DFT results

When Rh at the Ga position (RhGa) in monoclinic Ga₂O₃ (neutral defect on the octahedrally coordinated Ga site) is calculated with r2SCAN meta-GGA, the Rh self-force constant along the softest principal axis is 30.6 eV/Å², the on-site force constant of Rh along the intermediate principal axis is 36.8 eV/Å² and the on-site IFC of Rh (stiffest axis) is 37.9 eV/Å².